Relaxed structures from a DFT study of the reaction C2H5* + H* → C2H6(g) (recombinative desorption) at two top atoms that face each other across a trough (Ga-C2H5 and As-H) on otherwise clean GaAs(110)

They can include metastable forms and reference structures, such as a clean host or a free molecule. Learned potentials proposed many of the starting structures, and made any amorphous part.

A slab (As30C2Ga30H18), relaxed in r2SCAN+rVV10 with the first 24 atoms held:
80
Lattice="11.9806 0 0 0 11.2954 0 0 0 27.5" pbc="T T F"
H 0 0.529 6.033
H 3.994 0.529 6.033
H 7.987 0.529 6.033
H 1.997 3.73 6
H 5.99 3.73 6
H 9.984 3.73 6
H 0 6.176 6.033
H 3.994 6.176 6.033
H 7.987 6.176 6.033
H 1.997 9.378 6
H 5.99 9.378 6
H 9.984 9.378 6
As 0 1.412 7.282
As 3.994 1.412 7.282
As 7.987 1.412 7.282
Ga 1.997 2.824 7.282
Ga 5.99 2.824 7.282
Ga 9.984 2.824 7.282
As 0 7.06 7.282
As 3.994 7.06 7.282
As 7.987 7.06 7.282
Ga 1.997 8.472 7.282
Ga 5.99 8.472 7.282
Ga 9.984 8.472 7.282
Ga 0 5.563 9.237
Ga 4.003 5.557 9.22
Ga 7.979 5.565 9.237
Ga 7.993 11.229 9.246
Ga 11.976 11.226 9.245
As 5.991 4.144 9.306
As 1.998 4.155 9.3
As 9.981 4.163 9.294
As 1.994 9.814 9.286
As 5.993 9.817 9.286
As 9.984 9.805 9.293
Ga 3.993 11.23 9.25
As 3.996 6.969 11.226
Ga 1.982 8.366 11.232
Ga 6.005 8.38 11.238
As 3.998 1.316 11.277
As 7.994 1.332 11.26
As 11.971 1.331 11.262
Ga 1.998 2.735 11.279
Ga 5.996 2.745 11.304
Ga 9.979 2.763 11.277
As 11.973 6.947 11.268
As 7.989 6.95 11.27
Ga 9.98 8.379 11.259
Ga 4.042 5.475 13.175
As 9.965 9.836 13.232
As 1.995 9.855 13.185
As 6.008 9.871 13.197
As 1.997 4.139 13.306
As 6.006 4.072 13.34
As 9.971 4.161 13.308
Ga 0.001 5.565 13.325
Ga 7.943 5.558 13.321
Ga 11.961 11.256 13.318
Ga 7.99 0.027 13.357
Ga 4.002 11.29 13.375
Ga 9.994 8.031 14.81
Ga 1.789 8.118 14.791
Ga 6.22 8.131 14.803
Ga 2.028 2.264 14.873
Ga 9.944 2.293 14.876
As 4.007 7.1 15.093
Ga 5.969 2.638 15.388
As 4.011 1.099 15.511
As 7.952 1.135 15.508
As 11.97 1.121 15.484
As 8.042 6.791 15.512
As 11.949 6.783 15.518
H 4.01 6.176 16.283
H 6.382 4.734 16.819
C 5.832 3.805 16.996
H 4.771 4.067 17.09
H 7.389 2.888 18.207
C 6.323 3.117 18.266
H 5.801 2.173 18.439
H 6.17 3.741 19.152
